Calculated properties

gas-phase reaction SiH3N(CH3)2 → HN(CH3)2 + SiH2 by r2SCAN-D4//PBE0-D3(BJ) (remark: not checked against measurements) => reaction enthalpy at 298 K 290.0 kJ/mol
gas-phase reaction Ni(Me-amd)2 → Ni(CH3NC(CH3)NCH2) + HMe-amd, HMe-amd: N,N'-dimethylacetamidine, Me-amd: N,N'-dimethylacetamidinate by ωB97M(2)//PBE0-D3(BJ) (remark: not checked against measurements; a ground state's spin is unsure) => reaction enthalpy at 298 K 292.7 kJ/mol
gas-phase reaction Zr(nBu)Cl3 → ZrHCl3 + C4H8, C4H8: 1-butene by ωB97M(2)//PBE0-D3(BJ) (remark: not checked against measurements) => reaction enthalpy at 298 K 138.5 kJ/mol
gas-phase reaction Rh(CH2CHCHCH2)Cp → Rh(CH2CHCHCH)Cp + H by r2SCAN-D4//PBE0-D3(BJ) (remark: not checked against measurements) => reaction enthalpy at 298 K 392.3 kJ/mol
the gas-phase reaction Al(C2H5)Br2 → AlHBr2 + C2H4 by rev-vdW-DF2//PBE0-D3(BJ) (remark: the same calculation in ωB97M-V missed its lab check) => reaction enthalpy at 298 K 123.1 kJ/mol
the gas-phase reaction InCl2(O2CH) → InHCl2 + CO2 by ωB97M-V//PBE0-D3(BJ) (remark: not checked against measurements) => reaction enthalpy at 298 K 69.5 kJ/mol, Gibbs energy of reaction at 298 K and 1 bar 24 kJ/mol, Gibbs energy of reaction at 500 K and 1 bar -9 kJ/mol, Gibbs energy of reaction at 700 K and 1 bar -41 kJ/mol
gas-phase silylation Rh(EtCp)(chd) + SiH4 → Rh(SiH3)(chd) + EtCpH, EtCpH: 1-ethylcyclopentadiene, chd: 1,3-cyclohexadiene by r2SCAN-D4//ωB97X-D3(BJ) (remark: not checked against measurements) => reaction enthalpy at 298 K 195.1 kJ/mol
the gas-phase reaction Mo(N(CH3)2)4 → MoH(N(CH3)2)3 + CH3NCH2 by r2SCAN+rVV10//PBE0-D3(BJ) (remark: not checked against measurements; a ground state's spin is unsure) => reaction enthalpy at 298 K 172.5 kJ/mol
gas-phase reaction SiH3OCH3 → SiHOCH3 + H2 by ωB97M-V//PBE0-D3(BJ) (remark: not checked against measurements) => reaction enthalpy at 298 K 173.5 kJ/mol
gas-phase reaction Mo(PF3)6 → Mo(PF3)5 + PF3 by ωB97M-V//PBE0-D3(BJ) (remark: this method missed its lab check) => reaction enthalpy at 298 K 180.4 kJ/mol
gas-phase reaction Ti(NEt2)4 + H2O → Ti(NEt2)3(OH) + HNEt2 by PBE0-D3(BJ) (remark: not checked against measurements) => reaction enthalpy at 298 K -60.9 kJ/mol, reaction entropy at 298 K and 1 bar 52 J/(mol K)
the gas-phase reaction WO2Cl2 + SiH4 → WO2HCl + SiH3Cl by CCSD(T)//PBE0-D3(BJ) (remark: not checked against measurements) => reaction enthalpy at 298 K 43.1 kJ/mol
the gas-phase oxidative addition WCp2 + NH3 → WH(NH2)Cp2 by ωB97M-V//ωB97X-D3(BJ) (remark: this method missed its lab check on transition metals' reaction enthalpies; strong spin-orbit coupling is left out) => reaction enthalpy at 298 K -102.8 kJ/mol, Gibbs energy of reaction at 100 °C and 1 bar -40.1 kJ/mol, Gibbs energy of reaction at 200 °C and 1 bar -23.9 kJ/mol, Gibbs energy of reaction at 300 °C and 1 bar -8.0 kJ/mol, Gibbs energy of reaction at 400 °C and 1 bar 7.6 kJ/mol
gas-phase reaction Hf(N(CH3)2)3Cp + C6H5OH → Hf(OC6H5)(N(CH3)2)2Cp + HN(CH3)2, second reactant: a molecular model of a phenolic hydroxyl; surface modeled: an oxidised carbon mask, or a resist by PW6B95-D3(BJ)//ωB97X-D3(BJ) (remark: not checked against measurements) => reaction enthalpy at 298 K -83.5 kJ/mol
protonolysis reaction TaI5(g) + CH3OH(g) → Ta(CH3O)I4(g) + HI(g) by ωB97M-V//ωB97X-D3(BJ) (remark: this method missed its lab check on transition metals' reaction enthalpies) => reaction enthalpy at 298 K -67.0 kJ/mol, Gibbs energy of reaction at 100 °C and 1 bar -66.9 kJ/mol, Gibbs energy of reaction at 200 °C and 1 bar -66.8 kJ/mol, Gibbs energy of reaction at 300 °C and 1 bar -66.9 kJ/mol, Gibbs energy of reaction at 400 °C and 1 bar -67.0 kJ/mol
gas-phase reaction MoCl5 + cyclo[OSiH2OSiH2] → Mo(OSiH2OSiH2Cl)Cl4, second reactant: a molecular model of a siloxane ring of two Si; surface modeled: silica by PBE0-D3(BJ)//ωB97X-D3(BJ) (remark: not checked against measurements) => reaction enthalpy at 298 K -157.2 kJ/mol